Simulation summary

VMoC (P3m1), Re substituting for Mo, 25% Re by LDA => density of states N(E) averaged over approximately EF ± 0.4 eV 0.502 states/eV per atom
cubic Ti4As3 (I-43d), Ga replacing As, site fraction 1/12 by LDA => density of states N(E) averaged over approximately EF ± 0.4 eV 0.774 states/eV per atom
pyrochlore Sn2La2O7, Ba replacing La, site fraction 1/8 by r²SCAN (remark: doubtful: the moment doesn't fit the electron count, so bands are partly filled on this k-mesh) => total magnetic moment per cell 0.742 μ_B, largest single-site spin moment (m_max) 0.068 μ_B
Na3Ba3AsSb2, (10-10) film, about 7 Å thick (on the ordered crystal's own axes), with Sr for the outermost Ba by HSE12 => calculated minimum direct energy gap 0.745 eV